First-principles data

At the scalar-relativistic r2SCAN level, a two-atom system of uncharged O and Pb in free space (lowest-energy state found, separate α and β spatial orbitals) shows a net number of unpaired electrons at 0.2 Å of 2, a net number of unpaired electrons at 0.25 Å of 2, a net number of unpaired electrons at 0.3 Å of 2, a net number of unpaired electrons at 0.35 Å of 2, a net number of unpaired electrons at 0.4 Å of 2 and a net number of unpaired electrons at 0.45 Å of 2.
According to scalar-relativistic r2SCAN, a two-atom system of uncharged C and W in free space (lowest-energy state found, separate α and β spatial orbitals) has a net number of unpaired electrons at 0.2 Å of 0.00, a net number of unpaired electrons at 0.25 Å of 0.00, a net number of unpaired electrons at 0.3 Å of 0.00, a net number of unpaired electrons at 0.35 Å of 0.00, a net number of unpaired electrons at 0.4 Å of 0.00 and a net number of unpaired electrons at 0.45 Å of 0.00.
According to scalar-relativistic ωB97M-V, a two-atom system of uncharged Co and Hf in free space (lowest-energy state found, separate α and β spatial orbitals) (remark: unlike r2SCAN's) has a net number of unpaired electrons at 0.4 Å of 3.
At the scalar-relativistic r2SCAN level, a two-atom system of uncharged Mg and Ni in free space (lowest-energy state found, separate α and β spatial orbitals) shows a net number of unpaired electrons at 1.3 Å of 0.00, a net number of unpaired electrons at 1.4 Å of 0.00, a net number of unpaired electrons at 1.5 Å of 0.00, a net number of unpaired electrons at 1.6 Å of 0.00, a net number of unpaired electrons at 1.8 Å of 2 and a net number of unpaired electrons at 2 Å of 2.
According to scalar-relativistic r2SCAN, a two-atom system of uncharged Sc and Tl in free space (lowest-energy state found, separate α and β spatial orbitals) has a net number of unpaired electrons at 0.3 Å of 2, a net number of unpaired electrons at 0.35 Å of 2, a net number of unpaired electrons at 0.4 Å of 2, a net number of unpaired electrons at 0.45 Å of 2, a net number of unpaired electrons at 0.5 Å of 2 and a net number of unpaired electrons at 0.6 Å of 2.
According to scalar-relativistic r2SCAN, a two-atom system of uncharged Ti and Bi in free space (lowest-energy state found, separate α and β spatial orbitals) has a net number of unpaired electrons at 0.3 Å of 1, a net number of unpaired electrons at 0.35 Å of 1, a net number of unpaired electrons at 0.4 Å of 1, a net number of unpaired electrons at 0.45 Å of 1, a net number of unpaired electrons at 0.5 Å of 1 and a net number of unpaired electrons at 0.6 Å of 1.
At the scalar-relativistic r2SCAN level, a two-atom system of uncharged Br and Rh in free space (lowest-energy state found, separate α and β spatial orbitals) shows a net number of unpaired electrons at 0.45 Å of 0.00, a net number of unpaired electrons at 0.5 Å of 0.00, a net number of unpaired electrons at 0.6 Å of 0.00, a net number of unpaired electrons at 0.7 Å of 0.00, a net number of unpaired electrons at 0.8 Å of 0.00 and a net number of unpaired electrons at 0.9 Å of 0.00.
At the scalar-relativistic r2SCAN level, a two-atom system of uncharged F and Fe in free space (lowest-energy state found, separate α and β spatial orbitals) shows a net number of unpaired electrons at 0.4 Å of 3, a net number of unpaired electrons at 0.45 Å of 3, a net number of unpaired electrons at 0.5 Å of 3, a net number of unpaired electrons at 0.6 Å of 3, a net number of unpaired electrons at 0.7 Å of 3 and a net number of unpaired electrons at 0.8 Å of 3.
According to scalar-relativistic LDA, an isolated pair of neutral Sc and W atoms (lowest electronic state found, spin-unrestricted) (remark: unlike r2SCAN's) has a net number of unpaired electrons at 1.6 Å of 3.
According to scalar-relativistic ωB97M-V, a two-atom system of uncharged O and Ge in free space (lowest-energy state found, separate α and β spatial orbitals) (remark: unlike r2SCAN's) has a net number of unpaired electrons at 0.5 Å of 0.00.
At the scalar-relativistic Hartree-Fock level, a two-atom system of uncharged B and Bi in free space (lowest-energy state found, separate α and β spatial orbitals) (remark: unlike r2SCAN's) shows a net number of unpaired electrons at 1.6 Å of 2.
According to scalar-relativistic CCSD(T), an isolated pair of neutral Ar and Rh atoms (lowest electronic state found, spin-unrestricted) (remark: unlike r2SCAN's) has a net number of unpaired electrons at 0.35 Å of 1.
At the scalar-relativistic Hartree-Fock level, a two-atom system of uncharged Zn and Au in free space (lowest-energy state found, separate α and β spatial orbitals) (remark: unlike r2SCAN's) shows a net number of unpaired electrons at 0.9 Å of 3 and a net number of unpaired electrons at 1 Å of 3.
According to scalar-relativistic r2SCAN, an isolated pair of neutral He and N atoms (lowest electronic state found, spin-unrestricted) has a net number of unpaired electrons at 0.05 Å of 1, a net number of unpaired electrons at 0.07 Å of 1, a net number of unpaired electrons at 0.1 Å of 1, a net number of unpaired electrons at 0.125 Å of 1, a net number of unpaired electrons at 0.15 Å of 1 and a net number of unpaired electrons at 0.2 Å of 1.
At the scalar-relativistic r2SCAN level, an isolated pair of neutral F and Sb atoms (lowest electronic state found, spin-unrestricted) shows a net number of unpaired electrons at 1.8 Å of 2.
At the scalar-relativistic CCSD(T) level, a two-atom system of uncharged Mn and Au in free space (lowest-energy state found, separate α and β spatial orbitals) (remark: unlike r2SCAN's) shows a net number of unpaired electrons at 1.3 Å of 2 and a net number of unpaired electrons at 1.5 Å of 6.
According to scalar-relativistic r2SCAN, an isolated pair of neutral C and In atoms (lowest electronic state found, spin-unrestricted) has a net number of unpaired electrons at 1.6 Å of 1, a net number of unpaired electrons at 1.8 Å of 3 and a net number of unpaired electrons at 2 Å of 3.
At the scalar-relativistic LDA level, a two-atom system of uncharged Rb and Pd in free space (lowest-energy state found, separate α and β spatial orbitals) (remark: unlike r2SCAN's) shows a net number of unpaired electrons at 0.4 Å of 3.
According to scalar-relativistic r2SCAN, a two-atom system of uncharged Cl and Y in free space (lowest-energy state found, separate α and β spatial orbitals) has a net number of unpaired electrons at 0.5 Å of 0.00, a net number of unpaired electrons at 0.6 Å of 0.00, a net number of unpaired electrons at 0.7 Å of 0.00, a net number of unpaired electrons at 0.8 Å of 0.00, a net number of unpaired electrons at 0.9 Å of 0.00 and a net number of unpaired electrons at 1 Å of 4.
According to scalar-relativistic r2SCAN, an isolated pair of neutral Ar and La atoms (lowest electronic state found, spin-unrestricted) has a net number of unpaired electrons at 3.25 Å of 3 and a net number of unpaired electrons at 3.5 Å of 3.
According to scalar-relativistic r2SCAN, a two-atom system of uncharged Ca and Se in free space (lowest-energy state found, separate α and β spatial orbitals) has a net number of unpaired electrons at 0.6 Å of 2, a net number of unpaired electrons at 0.7 Å of 2, a net number of unpaired electrons at 0.8 Å of 2, a net number of unpaired electrons at 0.9 Å of 2, a net number of unpaired electrons at 1 Å of 2 and a net number of unpaired electrons at 1.1 Å of 2.
According to scalar-relativistic r2SCAN, a two-atom system of uncharged I and Hf in free space (lowest-energy state found, separate α and β spatial orbitals) (remark: spin-contaminated, so the true ground state's may differ) has a net number of unpaired electrons at 0.4 Å of 1 and a net number of unpaired electrons at 0.45 Å of 1.
At the scalar-relativistic CCSD(T) level, a two-atom system of uncharged Nb and I in free space (lowest-energy state found, separate α and β spatial orbitals) (remark: unlike r2SCAN's) shows a net number of unpaired electrons at 0.6 Å of 2, a net number of unpaired electrons at 1 Å of 0.00, a net number of unpaired electrons at 1.1 Å of 0.00, a net number of unpaired electrons at 1.5 Å of 2, a net number of unpaired electrons at 1.6 Å of 2 and a net number of unpaired electrons at 1.8 Å of 2.
At the scalar-relativistic r2SCAN level, a two-atom system of uncharged Si and V in free space (lowest-energy state found, separate α and β spatial orbitals) shows a net number of unpaired electrons at 0.45 Å of 1, a net number of unpaired electrons at 0.5 Å of 1, a net number of unpaired electrons at 0.6 Å of 1, a net number of unpaired electrons at 0.7 Å of 3, a net number of unpaired electrons at 0.9 Å of 3 and a net number of unpaired electrons at 1 Å of 3.